DFT results

## orthorhombic CoB (Pnma, No. 62), under biaxial strain of +0.8% in the (001) plane
HSE results
energy relative to the unstrained structure: 1.641 meV per atom
avg. in-plane stress (+ = tension): 4.365 GPa

## orthorhombic BaCu₂HfS₄ (I222, No. 23), ε_[100] = -1.2%, uniaxial
GGA-PBEsol results
energy relative to the unstrained structure: 0.706 meV per atom
uniaxial stress σ (positive in tension): -0.828 GPa

## MgZn7O8 (P3m1), +1.5% biaxial strain in the (0001) plane
MACE-MPA-0 (machine-learned potential) results
energy relative to the unstrained structure: 3.536 meV per atom
avg. in-plane stress (+ = tension): 2.990 GPa

## KRbMg3GeP4 (P2), -1.2% uniaxial strain along [001]
GGA-PBEsol results
energy relative to the unstrained structure: 0.320 meV per atom
uniaxial stress σ (positive in tension): -0.356 GPa

## beta-CuCNS (P6₃mc, No. 186), +1% equibiaxial strain in (101̄0), other strain components zero
MACE-MPA-0 (machine-learned potential) results
energy relative to the unstrained structure: 1.728 meV per atom
avg. in-plane stress (+ = tension): 1.505 GPa

## CdTe, under biaxial strain of -1% in the (110) plane
DFT-LDA results
energy relative to the unstrained structure: 1.484 meV per atom
avg. in-plane stress (+ = tension): -0.708 GPa

## rhombohedral In₄GaP₃Sb₂ (R3m, No. 160), under biaxial strain of +0.8% in the (112̄0) plane
GGA-PBEsol results
energy relative to the unstrained structure: 1.113 meV per atom
avg. in-plane stress (+ = tension): 0.825 GPa

## tetragonal CdZnSi₂As₄ (I4̄, No. 82), +2% equibiaxial strain in (100), other strain components zero
PET-MAD-S 1.6 (machine-learned potential) results
energy relative to the unstrained structure: 8.088 meV per atom
avg. in-plane stress (+ = tension): 2.714 GPa